First-principles data

formula	symmetry	system	theory	remark	result
quartz (silicon dioxide)	P3<sub>2</sub>21	As<sub>O</sub>, total spin moment of 1 μB in the +2 charge state and 0 μB in the +1 charge state, with a metastable structure in the +2 charge state	r2SCAN meta-GGA	the spin is unsure; a lower state was found; such values missed their lab check	effective phonon energy at charge +2, +2/+1 configuration coordinate 18 meV; ΔE<sub>rel</sub> at q = +1, initial geometry q = +2 1.60 eV; Huang–Rhys factor in charge state +1, starting from the geometry of charge state +2 89; effective phonon energy at charge +1, +2/+1 configuration coordinate 15 meV; PL band width W(0 K) for electron capture by the +2 state 0.57 eV
wurtzite GaN	P63mc	interstitial F, net spin 0 μB at charge +1 and 1 μB at charge 0	DD-r2SCAN	one charge is never the lowest (negative U); one vibration describes it poorly; such values missed their lab check	effective phonon energy at charge +1, +1/0 configuration coordinate 34 meV; effective phonon energy at charge 0, +1/0 configuration coordinate 33 meV
monoclinic HfO2	P21/c	La on Hf's site next to interstitial H, net spin 1 μB at charge +1 and 0 μB at charge 0, in a metastable form at charge 0	r2SCAN meta-GGA	one charge would lose its carrier to a band; such values missed their lab check	effective phonon energy at charge +1, +1/0 configuration coordinate 20 meV; ΔE<sub>rel</sub> at q = 0, initial geometry q = +1 1.18 eV; Huang–Rhys factor in charge state 0, starting from the geometry of charge state +1 37; effective phonon energy at charge 0, +1/0 configuration coordinate 27 meV; PL band width W(0 K) for electron capture by the +1 state 0.56 eV
α-aluminum oxide	R-3c	Ga<sub>Al</sub>, spin-polarized, total moment 1 μB at charge state +1 and 0 μB at charge state 0	HISS	such values missed their lab check	effective phonon energy at charge +1, +1/0 configuration coordinate 49 meV; ΔE<sub>rel</sub> at q = 0, initial geometry q = +1 1.79 eV; Huang–Rhys factor in charge state 0, starting from the geometry of charge state +1 29; effective phonon energy at charge 0, +1/0 configuration coordinate 56 meV; PL band width W(0 K) for electron capture by the +1 state 0.80 eV
monoclinic IGZO	P2/m	H<sub>i</sub>-F<sub>i</sub> associate, ordered-cation model, N↑ − N↓ equivalent to 1 μB at q = +1 and 0 μB at q = 0	r2SCAN meta-GGA	the same atoms are lower as another defect; one charge would lose its carrier to a band; such values missed their lab check	effective phonon energy at charge +1, +1/0 configuration coordinate 19 meV; ΔE<sub>rel</sub> at q = 0, initial geometry q = +1 1.10 eV; Huang–Rhys factor in charge state 0, starting from the geometry of charge state +1 36; effective phonon energy at charge 0, +1/0 configuration coordinate 27 meV; PL band width W(0 K) for electron capture by the +1 state 0.50 eV
indium(III) phosphide	-	Vac<sub>P</sub>, spin-polarized, total moment 1 μB at charge state +2 and 0 μB at charge state +1	HISS	one charge is never the lowest (negative U); one vibration describes it poorly; such values missed their lab check	effective phonon energy at charge +2, +2/+1 configuration coordinate 7 meV; Huang–Rhys factor in charge state +1, starting from the geometry of charge state +2 68; effective phonon energy at charge +1, +2/+1 configuration coordinate 9 meV; PL band width W(0 K) for electron capture by the +2 state 0.14 eV
HfZrO4	Pc	Cu on Hf's site, net spin 3 μB at charge +2 and 4 μB at charge +1, in a metastable form at charge +1	r2SCAN meta-GGA	the same atoms are lower as another defect; one charge is never the lowest (negative U); a lower electronic state was found; one charge would lose its carrier to a band; one vibration describes it poorly; such values missed their lab check	effective phonon energy at charge +2, +2/+1 configuration coordinate 26 meV; Huang–Rhys factor in charge state +1, starting from the geometry of charge state +2 47; effective phonon energy at charge +1, +2/+1 configuration coordinate 33 meV; PL band width W(0 K) for electron capture by the +2 state 0.40 eV